According to PET-OMat-S (machine-learned potential), SrCaTe₂ (P4/mmm) has a bulk modulus B of 36 GPa. At the PET-MAD-S 1.6 (machine-learned potential) level, Al₂PAs (R3m) shows a bulk modulus B of 73 GPa.